Simulation summary

| compound | case | theory | remark | zero-point vibrational energy correction to the activation barrier [eV] |
|---|---|---|---|---|
| bare (-111) surface of monoclinic HfO2 | etch step *OH + *OH → *O + H2O(g) (H2O forming from OH and a neighbouring OH; once the site has reacted with 2 HF), periodic surface cell, 1.31 nm² in area | r²SCAN+rVV10 | the initial surface may have a lower form; the reference surface relaxed to a lower form; the saddle covers only a later part of the step | -0.13 |